Relaxed structures from a DFT study of these cases:
- an O vacancy with 2 N in place of 2 O beside it near the interface of amorphous SiO2 on amorphous InGaZnO4
- an O vacancy near the interface of amorphous SiO2 on amorphous InGaZnO4

They can include metastable forms and reference structures, such as a clean host or a free molecule. Learned potentials proposed many of the starting structures, and made any amorphous part.

A periodic cell (Ga20In20N2O147Si35Zn20, charge +6), relaxed in r2SCAN:
244
Lattice="11 0 0 0 11 0 0 0 26.3236" pbc="T T T"
Si 9.265 10.137 0.187
O 6.636 1.935 0.307
O 7.598 10.104 0.308
O 4.479 10.39 0.393
O 4.534 3.776 0.546
Zn 0.473 5.773 0.475
O 1.589 7.436 0.545
O 9.828 0.609 0.625
Zn 8.668 2.2 0.563
Ga 6.162 0.232 0.719
O 1.813 2.481 0.663
O 1.718 10.369 0.716
In 5.417 5.839 0.875
O 9.599 5.952 1.11
O 6.83 7.414 1.137
O 9.984 9.061 1.185
In 0.734 0.984 1.65
Zn 2.886 3.775 1.762
Ga 0.855 8.781 1.797
In 8.743 7.54 2.061
O 9.178 3.079 2.208
O 1.052 4.841 2.197
Zn 4.358 9.785 2.4
O 6.047 0.112 2.529
O 4.429 5.709 2.66
O 2.468 8.733 2.8
Ga 10.65 3.832 2.922
O 6.13 3.18 3.123
O 3.361 0.294 3.193
O 10.805 7.625 3.167
O 0.473 10.489 3.152
Zn 3.538 7.242 3.438
O 0.605 2.286 3.509
O 3.362 3.165 3.493
Zn 7.902 2.688 3.576
In 4.916 1.585 3.716
Ga 5.586 4.794 3.765
Zn 0.774 6.077 3.797
O 5.001 8.537 3.818
O 8.169 8.725 3.802
Zn 7.284 10.491 3.898
O 7.16 5.87 4
Ga 2.142 10.218 4.039
O 8.533 0.952 4.318
Zn 6.59 7.655 4.43
O 10.242 4.761 4.564
In 10.618 0.741 4.732
Ga 2.261 2.443 4.718
O 2.399 6.372 4.804
In 9.965 8.386 4.94
O 5.866 0.197 5.28
O 1.808 0.781 5.396
O 4.93 5.058 5.492
O 7.367 3.352 5.617
O 2.657 9.234 5.555
Zn 4.808 9.41 5.57
O 4.359 2.361 5.708
In 8.297 5.297 5.663
O 10.888 9.962 5.87
Ga 3.146 5.105 6.002
O 1.88 3.703 6.161
O 0.252 7.108 6.208
O 10.147 2.029 6.344
Zn 10.857 3.856 6.261
Ga 1.984 7.705 6.337
In 7.968 1.414 6.367
O 8.669 7.365 6.41
O 6.09 8.062 6.438
Ga 5.636 3.627 6.588
Ga 4.744 0.949 6.805
O 8.309 10.409 6.944
In 2.021 10.636 7.219
O 3.165 6.524 7.26
O 4.295 10.245 7.307
Ga 7.585 8.745 7.361
O 9.524 4.994 7.492
Zn 5.283 6.623 7.483
O 6.142 1.87 7.623
O 6.667 5.01 7.629
Zn 10.099 10.025 7.644
Ga 10.204 6.845 7.714
O 4.074 4.085 7.769
O 3.078 1.314 8.087
O 1.712 8.708 8.126
Ga 2.536 3.059 8.151
Zn 10.441 1.757 8.284
O 8.531 2.358 8.44
O 0.383 0.102 8.63
O 0.695 3.264 8.622
Ga 8.056 4.199 8.627
O 9.569 8.373 8.623
O 0.48 6.259 9.079
O 4.589 7.732 9.142
O 7.007 9.247 9.101
In 4.905 9.755 9.207
Ga 6.909 1.671 9.34
In 2.496 7.1 9.262
Zn 4.897 4.17 9.555
Ga 0.008 4.591 9.652
O 6.645 3.444 10.031
Zn 1.108 9.738 10.026
O 5.489 0.585 10.085
O 3.163 3.128 10.069
O 9.171 4.572 10.205
O 3.049 10.158 10.343
O 6.861 6.511 10.352
In 8.679 9.019 10.383
In 3.342 1.145 10.53
O 3.864 5.714 10.459
Ga 5.195 7.006 10.745
O 8.008 1.054 10.802
O 1.648 8.004 11.161
O 10.406 10.13 11.231
Ga 8.193 5.804 11.278
O 0.841 4.696 11.354
Zn 2.836 4.409 11.456
Zn 6.668 10.914 11.544
O 9.329 7.253 11.631
In 7.974 2.824 11.836
In 0.323 6.669 12.013
Ga 10.725 0.682 12.093
O 7.401 9.208 12.098
O 1.472 1.2 12.213
O 4.761 8.09 12.181
O 4.172 1.744 12.382
O 9.911 2.288 12.566
O 7.612 4.713 12.631
Zn 0.038 3.805 12.925
In 2.805 8.389 12.953
O 3.892 4.597 13.185
Zn 8.526 8.173 13.233
O 5.832 10.864 13.315
O 2.007 6.444 13.4
O 6.479 2.392 13.495
Ga 5.776 8.992 13.484
Si 5.207 1.336 13.591
O 10.277 5.535 13.604
In 2.536 1.942 13.82
In 5.883 4.365 13.783
O 1.65 3.853 14.107
Si 2.675 5.169 14.158
O 1.402 9.279 14.205
O 10.519 0.006 14.29
O 7.009 7.974 14.442
O 10.178 7.977 14.351
O 4.167 8.99 14.544
Si 10.977 9.368 14.834
O 4.249 1.544 14.872
Si 10.07 6.343 14.991
N 9.833 2.731 15.132
N 9.031 3.456 15.311
O 6.066 5.6 15.287
Si 10.8 1.075 15.499
O 3.247 5.653 15.563
O 8.599 6.338 15.609
Si 7.038 6.806 15.632
O 1.349 1.42 15.765
O 0.116 5.837 16.086
Si 4.103 9.517 16.104
O 10.405 9.529 16.348
O 5.436 10.393 16.286
O 2.752 10.365 16.403
O 9.824 0.979 16.711
O 4.331 3.707 16.844
O 7.844 10.46 16.959
Si 3.54 5.104 17.08
O 6.619 7.405 17.053
Si 2.283 0.695 17.154
O 4.147 8.332 17.17
O 6.111 1.667 17.317
Si 9.401 10.475 17.278
Si 6.383 0.059 17.41
O 2.038 4.956 17.692
Si 0.514 5.524 17.666
O 3.475 1.522 17.773
Si 4.793 2.499 17.826
O 4.506 6 18.009
Si 5.253 7.433 17.956
O 1.112 0.505 18.191
O 10.55 4.4 18.332
O 0.366 6.97 18.367
O 9.836 10.428 18.799
O 6.122 10.616 18.921
Si 10.93 0.541 19.326
O 10.164 1.949 19.282
O 5.084 3.082 19.291
O 5.72 8.053 19.37
Si 10.347 3.502 19.705
O 2.427 7.994 19.681
Si 0.933 7.382 19.832
Si 5.693 9.547 20.059
O 3.083 4.317 20.436
O 4.149 9.806 20.44
O 0.677 3.491 20.605
Si 4.618 3.869 20.631
O 9.068 4.003 20.561
O 0.023 8.495 20.567
O 0.546 0.091 20.715
O 1.007 6.033 20.696
O 5.425 5.255 20.911
Si 3.201 8.62 20.975
Si 1.672 4.633 21.135
O 6.561 9.712 21.391
Si 0.607 9.684 21.527
O 3.974 7.426 21.728
O 4.8 2.913 21.914
O 2.111 9.293 21.952
Si 5.029 6.273 22.117
Si 8.713 3.971 22.15
O 7.381 3.111 22.44
O 6.383 7.002 22.571
O 1.828 4.686 22.731
O 8.526 5.472 22.756
O 5.973 0.861 22.886
Si 5.975 2.461 22.931
O 10.016 3.405 22.928
O 8.818 8.123 22.87
O 10.773 9.877 22.861
Si 6.664 10.41 22.872
O 8.255 10.681 23.095
Si 7.859 6.873 23.178
O 4.351 5.398 23.331
Si 9.336 9.55 23.454
Si 2.88 4.994 23.906
O 6.046 9.514 24.06
O 5.628 2.951 24.447
Si 10.445 3.417 24.486
O 0.588 2.287 24.697
O 2.853 3.632 24.808
O 2.406 6.291 24.775
O 7.681 6.85 24.812
O 10.818 4.892 25.127
O 2.814 9.07 25.118
O 9.559 9.544 25.054
O 2.84 0.885 25.169
O 9.036 3.152 25.296
Si 2.067 2.325 25.359
In 8.691 5.253 25.743
Si 2.793 7.55 25.721
In 6.38 8.375 25.66
Si 5.822 3.249 26.015
Si 2.96 10.46 25.959
O 4.371 7.339 26.186
O 6.8 4.547 26.28

A periodic cell (Ga20In20N2O147Si35Zn20, charge +4), relaxed in r2SCAN:
244
Lattice="11 0 0 0 11 0 0 0 26.3236" pbc="T T T"
Si 9.291 10.132 0.184
O 6.634 1.895 0.331
O 7.618 10.087 0.273
O 4.504 10.322 0.401
Zn 0.451 5.75 0.538
Zn 8.672 2.168 0.618
O 4.543 3.744 0.569
O 1.572 7.409 0.557
O 9.848 0.59 0.672
O 1.858 2.461 0.703
O 1.732 10.335 0.734
Ga 6.172 0.186 0.754
In 5.41 5.808 0.914
O 9.565 5.949 1.116
O 6.787 7.411 1.143
O 9.971 9.025 1.174
In 0.791 0.951 1.7
Zn 2.872 3.794 1.829
Ga 0.832 8.74 1.839
In 8.703 7.535 2.061
O 9.101 3.093 2.249
O 1.016 4.811 2.235
Zn 4.365 9.69 2.457
O 6.031 0.021 2.555
O 4.331 5.617 2.648
O 2.457 8.665 2.825
Ga 10.622 3.776 2.95
O 6.062 3.079 3.134
O 3.325 0.219 3.161
O 10.767 7.588 3.164
O 0.459 10.417 3.162
O 0.556 2.222 3.491
O 3.328 3.084 3.524
Zn 3.503 7.165 3.507
Zn 7.841 2.628 3.61
In 4.867 1.484 3.754
Ga 5.47 4.68 3.778
O 8.098 8.665 3.809
Zn 0.704 6.042 3.882
O 4.967 8.445 3.905
O 7.035 5.789 3.997
Zn 7.214 10.422 3.994
Ga 2.122 10.165 4.057
O 8.473 0.894 4.358
O 10.2 4.714 4.565
Zn 6.561 7.575 4.565
In 10.586 0.728 4.736
Ga 2.337 2.409 4.871
O 2.353 6.319 4.854
In 9.906 8.373 4.927
O 5.744 0.091 5.313
O 1.765 0.731 5.397
O 4.824 4.918 5.491
O 7.269 3.28 5.632
In 8.219 5.222 5.622
O 2.623 9.202 5.586
Zn 4.752 9.301 5.697
O 4.223 2.234 5.755
O 10.796 9.953 5.87
Ga 3.091 5.091 6.112
O 1.815 3.678 6.225
O 0.194 7.117 6.158
Zn 10.799 3.83 6.305
O 8.595 7.306 6.331
In 7.942 1.388 6.415
O 10.109 1.993 6.364
Ga 1.928 7.684 6.393
O 6.045 7.978 6.57
Ga 5.534 3.572 6.651
Ga 4.655 0.844 6.892
O 8.195 10.379 7.011
In 1.952 10.607 7.234
O 3.123 6.527 7.31
O 9.421 4.933 7.391
Ga 7.564 8.677 7.483
O 4.24 10.148 7.457
O 6.051 1.821 7.614
O 6.571 4.972 7.635
Ga 10.099 6.798 7.636
Zn 10.013 10.011 7.65
O 3.995 4.046 7.833
Zn 5.248 6.608 7.752
O 2.985 1.269 8.132
O 1.648 8.695 8.138
Zn 10.371 1.766 8.344
Ga 2.44 3.026 8.254
O 8.437 2.305 8.433
O 0.315 0.089 8.59
Ga 7.946 4.137 8.594
O 9.39 8.329 8.558
O 0.593 3.272 8.715
O 0.411 6.186 8.867
O 6.934 9.113 9.22
Ga 6.77 1.567 9.335
In 2.341 7.026 9.317
O 4.464 7.567 9.354
In 4.823 9.564 9.392
Zn 4.775 4.173 9.708
Ga 10.852 4.66 9.688
O 6.519 3.32 10.026
Zn 0.995 9.718 10.006
O 5.334 0.48 10.074
O 3.054 3.084 10.111
O 9.001 4.665 10.055
O 3.512 5.606 10.549
In 8.663 9.079 10.467
In 3.27 1.115 10.62
O 6.443 6.075 10.567
O 2.928 10.1 10.641
O 7.856 0.92 10.733
O 1.446 8.019 11.044
Ga 4.884 6.755 11.127
O 10.377 10.255 11.121
Ga 8.07 5.81 11.25
O 0.55 4.905 11.393
Zn 2.421 4.287 11.474
O 9.191 7.235 11.54
Zn 6.539 10.841 11.57
In 7.859 2.75 11.746
Ga 10.752 0.802 12.005
O 9.873 2.393 12.022
O 4.737 8.354 12.044
O 1.499 1.404 12.122
O 7.358 9.203 12.197
In 0.242 6.93 12.317
O 4.223 1.818 12.371
In 2.772 8.835 12.643
O 7.864 4.637 12.659
Zn 10.745 3.901 12.873
O 4.594 5.601 13.087
O 2.22 6.811 13.336
Zn 8.543 8.148 13.325
O 5.786 10.894 13.356
O 6.5 2.437 13.492
O 2.407 4.17 13.475
Ga 5.78 8.967 13.511
Si 5.222 1.394 13.607
O 10.351 8.555 13.597
O 10.305 5.689 13.703
In 2.56 2.067 13.788
In 6.157 4.471 13.854
Si 3.15 5.613 13.905
O 10.558 0.393 14.039
O 1.559 9.826 13.972
O 6.968 7.773 14.395
Si 0.039 9.745 14.424
O 4.19 8.984 14.546
N 10.429 3.123 14.727
O 4.256 1.633 14.869
Si 10.791 1.483 15.29
Si 9.968 5.578 15.264
N 9.729 3.79 15.525
O 3.437 5.719 15.485
O 6.525 5.359 15.573
O 1.419 1.557 15.662
O 8.822 6.588 15.745
Si 7.195 6.791 15.725
O 10.41 9.701 15.938
Si 4.123 9.559 16.076
O 0.27 5.649 16.179
O 5.462 10.435 16.267
O 2.784 10.428 16.371
O 9.861 1.148 16.509
O 4.51 3.753 16.77
O 7.905 10.552 16.809
Si 2.312 0.814 17.011
Si 3.695 5.133 16.984
O 6.665 7.525 17.041
Si 9.495 10.611 16.966
O 4.176 8.413 17.203
O 6.179 1.681 17.331
Si 6.46 0.077 17.354
O 3.517 1.609 17.677
O 2.239 4.897 17.671
Si 0.704 5.418 17.728
Si 4.86 2.531 17.771
Si 5.298 7.497 17.934
O 4.612 6.041 17.954
O 1.169 0.693 18.095
O 0.53 6.881 18.386
O 10.743 4.335 18.455
O 9.96 10.419 18.485
O 6.233 10.577 18.868
Si 10.96 0.521 19.16
O 10.136 1.896 19.309
O 5.102 3.107 19.262
O 5.754 8.046 19.387
O 2.512 7.92 19.748
Si 10.404 3.42 19.766
Si 1.018 7.301 19.862
Si 5.751 9.558 20.025
O 4.205 9.819 20.428
O 0.551 0 20.544
O 3.086 4.247 20.469
Si 4.638 3.86 20.613
O 9.127 3.977 20.608
O 0.072 8.405 20.566
O 0.696 3.374 20.728
O 1.04 5.954 20.742
O 5.395 5.275 20.907
Si 3.261 8.643 20.997
Si 1.686 4.549 21.186
Si 0.623 9.664 21.446
O 6.601 9.726 21.376
O 4.032 7.489 21.823
O 4.863 2.913 21.903
O 2.134 9.34 21.919
Si 5.048 6.279 22.136
Si 8.762 3.953 22.189
O 7.423 3.104 22.483
O 6.436 6.961 22.572
O 1.857 4.632 22.779
O 8.583 5.455 22.811
O 10.769 9.907 22.766
O 5.992 0.851 22.903
Si 6.008 2.452 22.945
O 8.858 8.114 22.91
Si 6.676 10.394 22.868
O 10.044 3.373 22.987
O 8.26 10.668 23.124
Si 7.899 6.86 23.207
O 4.375 5.393 23.352
Si 9.376 9.562 23.447
Si 2.913 4.966 23.936
O 6.042 9.475 24.033
O 5.651 2.933 24.464
Si 10.471 3.386 24.543
O 0.624 2.265 24.748
O 2.897 3.604 24.839
O 2.412 6.261 24.791
O 7.692 6.843 24.838
O 9.656 9.601 25.04
O 2.815 9.038 25.134
O 2.874 0.858 25.207
O 10.83 4.865 25.176
O 9.06 3.112 25.347
Si 2.108 2.304 25.405
Si 2.782 7.519 25.743
In 6.343 8.358 25.658
In 8.688 5.22 25.753
Si 5.83 3.217 26.04
Si 2.977 10.422 25.986
O 4.36 7.301 26.204
O 6.804 4.521 26.305

A periodic cell (Ga20In20N2O147Si35Zn20, charge +5, net moment 1 μB), relaxed in r2SCAN:
244
Lattice="11 0 0 0 11 0 0 0 26.3236" pbc="T T T"
Si 9.266 10.138 0.191
O 6.629 1.931 0.306
O 7.596 10.106 0.297
O 4.479 10.379 0.388
O 4.527 3.775 0.54
Zn 0.457 5.769 0.491
O 1.572 7.435 0.55
O 9.83 0.609 0.632
Zn 8.667 2.199 0.571
Ga 6.158 0.227 0.724
O 1.812 2.479 0.661
O 1.718 10.366 0.718
In 5.409 5.837 0.884
O 9.579 5.962 1.098
O 6.811 7.421 1.135
O 9.971 9.059 1.193
In 0.746 0.977 1.664
Zn 2.874 3.779 1.77
Ga 0.84 8.773 1.818
In 8.725 7.54 2.063
O 9.155 3.082 2.216
O 1.033 4.831 2.201
Zn 4.357 9.758 2.41
O 6.04 0.087 2.529
O 4.398 5.686 2.655
O 2.465 8.715 2.803
Ga 10.642 3.808 2.934
O 6.109 3.155 3.112
O 3.352 0.27 3.185
O 10.79 7.611 3.17
O 0.47 10.465 3.15
O 0.595 2.262 3.503
O 3.347 3.137 3.486
Zn 3.526 7.223 3.46
Zn 7.882 2.673 3.586
In 4.904 1.559 3.721
Ga 5.551 4.762 3.765
Zn 0.747 6.059 3.822
O 4.993 8.512 3.837
O 8.148 8.707 3.803
Zn 7.265 10.473 3.921
O 7.122 5.844 3.998
Ga 2.136 10.202 4.047
O 8.52 0.934 4.321
Zn 6.584 7.632 4.471
O 10.227 4.741 4.562
In 10.609 0.728 4.735
Ga 2.281 2.429 4.755
O 2.381 6.354 4.812
In 9.943 8.366 4.947
O 5.84 0.182 5.282
O 1.796 0.758 5.393
O 4.895 5.019 5.489
O 7.334 3.32 5.606
O 2.643 9.214 5.56
Zn 4.801 9.391 5.592
O 4.311 2.333 5.704
In 8.263 5.27 5.66
O 10.869 9.945 5.866
Ga 3.121 5.091 6.024
O 1.854 3.693 6.164
O 0.234 7.09 6.207
O 10.135 2.008 6.348
Zn 10.836 3.841 6.278
In 7.951 1.395 6.376
O 8.645 7.336 6.381
Ga 1.965 7.691 6.352
O 6.081 8.043 6.466
Ga 5.606 3.608 6.6
Ga 4.693 0.938 6.829
O 8.286 10.384 6.941
In 1.998 10.618 7.229
O 3.151 6.511 7.268
O 4.276 10.223 7.319
Ga 7.589 8.713 7.399
O 9.492 4.968 7.456
Zn 5.271 6.614 7.528
O 6.107 1.859 7.614
O 6.652 5 7.606
Zn 10.078 10.008 7.641
Ga 10.183 6.802 7.71
O 4.052 4.06 7.79
O 3.053 1.299 8.074
O 1.685 8.685 8.124
Ga 2.514 3.039 8.204
Zn 10.414 1.749 8.302
O 8.499 2.339 8.424
O 0.356 0.084 8.622
O 0.672 3.252 8.643
Ga 8.031 4.182 8.624
O 9.496 8.34 8.59
O 0.459 6.218 9.06
O 6.987 9.232 9.128
O 4.564 7.709 9.159
In 4.878 9.732 9.227
Ga 6.863 1.654 9.338
In 2.462 7.07 9.275
Zn 4.866 4.149 9.595
Ga 0.006 4.565 9.72
O 6.628 3.428 10.013
Zn 1.09 9.716 10.034
O 5.434 0.575 10.084
O 3.133 3.102 10.104
O 9.149 4.582 10.165
O 3.022 10.141 10.343
O 6.798 6.438 10.375
In 8.684 9.035 10.397
O 3.808 5.692 10.457
In 3.309 1.123 10.619
O 7.961 1.004 10.756
Ga 5.148 6.972 10.774
O 1.628 7.992 11.148
O 10.423 10.103 11.222
Ga 8.188 5.798 11.272
O 0.82 4.691 11.407
Zn 2.821 4.385 11.518
Zn 6.634 10.889 11.535
O 9.32 7.25 11.607
In 8.028 2.783 11.8
Ga 10.786 0.649 12.105
In 0.327 6.67 12.055
O 7.403 9.202 12.112
O 4.746 8.131 12.155
O 1.56 1.095 12.252
O 10.008 2.299 12.266
O 4.199 1.802 12.404
O 7.686 4.669 12.618
In 2.797 8.436 12.938
Zn 0.008 3.808 13.078
O 4.069 4.737 13.156
Zn 8.54 8.168 13.239
O 5.789 10.846 13.291
O 2.08 6.474 13.385
O 6.543 2.352 13.476
Ga 5.774 8.976 13.491
Si 5.24 1.345 13.592
O 10.298 5.61 13.619
In 6.01 4.331 13.834
In 2.56 1.912 13.878
O 1.833 3.889 13.999
Si 2.816 5.222 14.12
O 10.524 0.069 14.248
O 1.408 9.343 14.169
O 10.2 8.036 14.327
O 6.999 7.928 14.423
O 4.172 8.969 14.559
N 10.198 2.883 14.834
Si 10.979 9.458 14.8
O 4.311 1.558 14.889
Si 10.101 6.404 15.012
N 9.231 3.359 15.318
Si 10.759 1.258 15.415
O 6.161 5.545 15.36
O 3.314 5.694 15.561
O 8.65 6.426 15.667
Si 7.071 6.808 15.659
O 1.367 1.413 15.755
O 0.171 5.902 16.083
Si 4.104 9.514 16.113
O 10.41 9.57 16.315
O 5.442 10.383 16.291
O 2.755 10.362 16.401
O 9.836 1.039 16.661
O 4.338 3.715 16.84
O 7.857 10.5 16.918
Si 2.258 0.706 17.118
Si 3.569 5.123 17.071
O 6.619 7.445 17.055
O 4.143 8.34 17.196
Si 9.424 10.552 17.217
O 6.099 1.667 17.33
Si 6.401 0.066 17.396
O 3.458 1.529 17.746
O 2.066 4.988 17.683
Si 0.543 5.56 17.654
Si 4.777 2.495 17.815
O 4.535 6.003 18.019
Si 5.261 7.445 17.965
O 1.123 0.517 18.198
O 10.574 4.45 18.337
O 0.395 6.998 18.373
O 9.823 10.474 18.755
O 6.162 10.604 18.91
Si 10.918 0.569 19.297
O 10.168 1.987 19.266
O 5.056 3.082 19.288
O 5.726 8.051 19.388
Si 10.349 3.535 19.688
O 2.445 8.022 19.691
Si 0.95 7.41 19.834
Si 5.719 9.555 20.054
O 3.075 4.334 20.45
O 4.18 9.829 20.451
O 0.665 3.524 20.613
Si 4.609 3.878 20.624
O 9.07 4.031 20.557
O 0.032 8.522 20.562
O 0.504 0.126 20.708
O 1.021 6.071 20.717
O 5.412 5.268 20.91
Si 3.213 8.656 20.98
Si 1.664 4.659 21.141
O 6.584 9.72 21.392
Si 0.604 9.721 21.513
O 3.969 7.455 21.75
O 4.801 2.926 21.913
O 2.117 9.351 21.936
Si 8.715 3.983 22.142
Si 5.018 6.288 22.115
O 7.382 3.122 22.431
O 6.38 7.008 22.567
O 1.817 4.695 22.74
O 8.525 5.479 22.766
O 5.98 0.87 22.882
Si 5.978 2.471 22.924
O 10.01 3.41 22.93
O 8.818 8.13 22.879
O 10.776 9.884 22.858
Si 6.67 10.418 22.872
O 8.258 10.688 23.116
Si 7.853 6.881 23.18
O 4.343 5.41 23.331
Si 9.344 9.556 23.459
Si 2.875 4.995 23.908
O 6.039 9.52 24.055
O 5.636 2.959 24.443
Si 10.44 3.417 24.487
O 0.586 2.288 24.695
O 2.854 3.627 24.801
O 2.398 6.285 24.787
O 7.667 6.855 24.813
O 10.81 4.89 25.132
O 2.805 9.065 25.12
O 9.576 9.548 25.059
O 2.837 0.881 25.169
O 9.032 3.146 25.299
Si 2.065 2.324 25.359
In 8.681 5.253 25.734
Si 2.78 7.547 25.731
In 6.361 8.38 25.659
Si 5.819 3.248 26.015
Si 2.956 10.455 25.962
O 4.358 7.337 26.194
O 6.795 4.547 26.287

A periodic cell (Ga20In20N2O147Si35Zn20, charge +5, net moment 1 μB), relaxed in r2SCAN:
244
Lattice="11 0 0 0 11 0 0 0 26.3236" pbc="T T T"
Si 9.264 10.13 0.193
O 6.627 1.923 0.307
O 7.595 10.098 0.3
O 4.476 10.372 0.391
O 4.525 3.767 0.543
Zn 0.456 5.762 0.493
O 9.828 0.601 0.634
Zn 8.665 2.192 0.573
O 1.571 7.427 0.552
Ga 6.156 0.219 0.726
O 1.81 2.472 0.664
O 1.716 10.358 0.721
In 5.407 5.83 0.887
O 9.579 5.955 1.102
O 6.811 7.412 1.136
O 9.97 9.051 1.196
In 0.744 0.97 1.667
Zn 2.873 3.772 1.772
Ga 0.839 8.766 1.821
In 8.723 7.533 2.067
O 9.154 3.075 2.217
O 1.032 4.823 2.203
Zn 4.356 9.75 2.413
O 6.039 0.079 2.532
O 4.397 5.678 2.658
O 2.464 8.708 2.805
Ga 10.64 3.801 2.936
O 6.108 3.147 3.115
O 3.351 0.263 3.187
O 10.79 7.604 3.173
O 0.469 10.458 3.153
O 0.593 2.255 3.505
O 3.346 3.129 3.488
Zn 3.525 7.216 3.463
Zn 7.881 2.665 3.588
In 4.903 1.551 3.723
Ga 5.55 4.755 3.767
Zn 0.746 6.052 3.825
O 4.992 8.505 3.839
O 8.146 8.7 3.806
Zn 7.264 10.466 3.924
O 7.122 5.837 3.999
Ga 2.135 10.194 4.049
O 8.519 0.927 4.323
Zn 6.583 7.624 4.474
O 10.226 4.734 4.564
In 10.608 0.721 4.738
Ga 2.281 2.422 4.758
O 2.381 6.346 4.815
In 9.942 8.359 4.95
O 5.84 0.175 5.285
O 1.795 0.751 5.396
O 4.894 5.011 5.49
O 7.333 3.314 5.609
O 2.643 9.207 5.562
Zn 4.8 9.384 5.595
O 4.309 2.325 5.706
In 8.264 5.263 5.661
O 10.869 9.938 5.869
Ga 3.12 5.083 6.028
O 1.852 3.686 6.166
O 0.234 7.083 6.21
Zn 10.835 3.833 6.281
In 7.95 1.388 6.378
O 10.134 2.001 6.35
O 8.644 7.328 6.383
Ga 1.964 7.684 6.354
O 6.081 8.037 6.469
Ga 5.606 3.601 6.602
Ga 4.692 0.93 6.831
O 8.286 10.377 6.943
In 1.997 10.611 7.231
O 3.151 6.504 7.271
O 4.275 10.216 7.322
Ga 7.588 8.707 7.402
O 9.491 4.961 7.458
Zn 5.272 6.607 7.532
O 6.106 1.852 7.616
O 6.649 4.992 7.61
Zn 10.077 10.002 7.644
Ga 10.182 6.795 7.712
O 4.05 4.053 7.791
O 3.051 1.292 8.077
O 1.684 8.678 8.127
Ga 2.513 3.031 8.206
Zn 10.413 1.742 8.305
O 8.498 2.332 8.425
O 0.355 0.078 8.625
O 0.67 3.245 8.645
Ga 8.03 4.175 8.626
O 9.493 8.333 8.591
O 0.459 6.21 9.061
O 6.986 9.227 9.13
O 4.564 7.702 9.161
In 4.876 9.726 9.23
Ga 6.861 1.647 9.339
In 2.462 7.063 9.277
Zn 4.865 4.141 9.596
Ga 0.005 4.558 9.722
O 6.627 3.421 10.015
Zn 1.09 9.71 10.037
O 5.433 0.569 10.086
O 3.132 3.095 10.106
O 9.148 4.575 10.168
O 6.799 6.433 10.375
In 8.683 9.028 10.399
O 3.022 10.134 10.35
O 3.808 5.685 10.458
In 3.309 1.116 10.621
O 7.961 0.997 10.757
Ga 5.148 6.965 10.775
O 1.627 7.984 11.149
O 10.422 10.096 11.225
Ga 8.187 5.791 11.273
O 0.819 4.684 11.409
Zn 2.821 4.378 11.52
Zn 6.634 10.882 11.536
O 9.32 7.243 11.608
In 8.027 2.777 11.801
Ga 10.785 0.642 12.108
In 0.327 6.663 12.057
O 7.403 9.196 12.115
O 4.747 8.124 12.156
O 1.559 1.09 12.255
O 10.007 2.292 12.268
O 4.198 1.797 12.406
O 7.685 4.663 12.619
In 2.797 8.431 12.937
Zn 0.008 3.801 13.079
O 4.069 4.732 13.157
Zn 8.54 8.16 13.241
O 5.786 10.84 13.291
O 2.079 6.47 13.387
O 6.543 2.345 13.478
Ga 5.774 8.969 13.492
Si 5.239 1.339 13.593
O 10.297 5.602 13.621
In 6.009 4.324 13.834
In 2.56 1.907 13.88
O 1.833 3.883 14.001
Si 2.816 5.217 14.122
O 10.524 0.063 14.25
O 1.408 9.338 14.168
O 10.202 8.028 14.327
O 6.998 7.92 14.424
O 4.172 8.961 14.56
N 10.199 2.876 14.837
Si 10.979 9.451 14.8
O 4.311 1.552 14.891
Si 10.101 6.397 15.014
N 9.234 3.355 15.322
Si 10.758 1.251 15.418
O 6.164 5.536 15.363
O 3.315 5.687 15.562
O 8.651 6.422 15.671
Si 7.072 6.801 15.661
O 1.366 1.406 15.757
O 0.172 5.893 16.084
Si 4.104 9.506 16.113
O 10.41 9.562 16.315
O 5.443 10.376 16.291
O 2.756 10.355 16.402
O 9.835 1.031 16.663
O 4.337 3.708 16.842
O 7.857 10.492 16.922
Si 2.258 0.698 17.119
Si 3.569 5.116 17.073
O 6.618 7.438 17.057
O 4.143 8.333 17.198
Si 9.423 10.544 17.219
O 6.098 1.66 17.331
Si 6.4 0.059 17.398
O 3.458 1.521 17.747
O 2.067 4.981 17.684
Si 0.543 5.552 17.656
Si 4.776 2.488 17.817
O 4.535 5.996 18.021
Si 5.261 7.439 17.966
O 1.123 0.508 18.2
O 10.576 4.44 18.339
O 0.393 6.99 18.374
O 9.824 10.464 18.756
O 6.158 10.597 18.912
Si 10.919 0.559 19.299
O 10.169 1.977 19.267
O 5.055 3.074 19.29
O 5.726 8.044 19.39
Si 10.35 3.525 19.689
O 2.443 8.012 19.693
Si 0.947 7.4 19.836
Si 5.716 9.548 20.056
O 3.074 4.325 20.452
O 4.176 9.819 20.453
O 0.664 3.513 20.616
Si 4.608 3.869 20.627
O 9.069 4.019 20.557
O 0.03 8.512 20.565
O 0.504 0.115 20.71
O 1.018 6.06 20.718
O 5.41 5.259 20.913
Si 3.211 8.646 20.982
Si 1.663 4.649 21.143
O 6.581 9.716 21.394
Si 0.602 9.711 21.515
O 3.966 7.445 21.751
O 4.8 2.916 21.915
O 2.115 9.341 21.939
Si 8.714 3.975 22.142
Si 5.016 6.279 22.117
O 7.381 3.115 22.433
O 6.379 7.001 22.567
O 1.816 4.687 22.742
O 8.524 5.473 22.761
O 5.979 0.863 22.89
Si 5.978 2.464 22.928
O 10.008 3.404 22.932
O 8.815 8.123 22.882
O 10.774 9.876 22.86
Si 6.668 10.411 22.874
O 8.257 10.681 23.118
Si 7.852 6.873 23.18
O 4.342 5.402 23.334
Si 9.342 9.548 23.462
Si 2.874 4.988 23.911
O 6.039 9.511 24.056
O 5.636 2.956 24.445
Si 10.438 3.41 24.489
O 0.584 2.281 24.697
O 2.852 3.62 24.804
O 2.397 6.278 24.789
O 7.665 6.844 24.813
O 10.808 4.883 25.134
O 2.804 9.058 25.123
O 9.574 9.54 25.061
O 2.834 0.874 25.172
O 9.03 3.139 25.301
Si 2.063 2.317 25.362
In 8.679 5.245 25.739
Si 2.778 7.54 25.733
In 6.361 8.371 25.66
Si 5.817 3.241 26.018
Si 2.954 10.448 25.964
O 4.357 7.329 26.196
O 6.794 4.539 26.293
